Ru(CH₂CHCHCH₂)(CO)(ads) → Ru(CO)(ads) + CH₂CHCHCH₂(ads) on Ru(0001) | harmonic transition-state theory on optB88-vdW//rev-vdW-DF2 (remark: the same calculation in rev-vdW-DF2 missed its lab check on barriers) | log10 k_fwd (s⁻¹) at 200 °C: 6.5 | log10 k_fwd (s⁻¹) at 300 °C: 7.6 | log10 k_fwd (s⁻¹) at 400 °C: 8.4 | log10 of the backward rate constant in site⁻¹ s⁻¹ at 300 °C and unit coverages: 9.7
the reaction SiH2I* → SiH2* + I* on Mo(110) | harmonic transition-state theory on RPBE//rev-vdW-DF2 (remark: the saddle is mainly another motion than the bond's breaking) | log10 k_fwd (s⁻¹) at 200 °C: 6.9 | log10 k_fwd (s⁻¹) at 300 °C: 7.9 | log10 k_fwd (s⁻¹) at 400 °C: 8.5 | log10 of the backward rate constant in site⁻¹ s⁻¹ at 300 °C and unit coverages: -3.2